First-principles data

Within DD-RSH-CAM, the N(S) defect in ordered GeSe0.75S0.25 (P-1) (ordered alloy) is found to have a N–Ge nearest-neighbour bond length for charge 0 of 1.87 Å, a distance of the N atom from the lattice site, charge 0 of 0.43 Å, a N–Ge nearest-neighbour bond length for charge -1 of 1.92 Å and a distance of the N atom from the lattice site, charge -1 of 0.39 Å.